Task: estimate the r2SCAN result for Ni₂PdS₄ in #65 (at 12 GPa).
Answer: electronic DOS in a window of about ±0.2 eV centered on the Fermi energy 0.500 states/eV per atom

Experiment gives unstrained GaN (zincblende, F-43m) a refractive index of 2.5 (at 413 nm).
Task: estimate the HSE06+BSE result for zinc-blende GaN in #216 (-3% biaxial strain in the (110) plane).
Answer: n(589 nm) with excitonic effects 2.476

Task: estimate the PBEsol result for ScCo₄Zn in #216 (+3% uniaxial strain along [111]).
Answer: softest optical mode frequency at q = 0 (negative if unstable) 124.1 cm-1

Q: What does LAK give for TaVSn in #74?
A: The electronic DOS in a window of about ±0.2 eV centered on the Fermi energy is 0.571 states/eV per atom.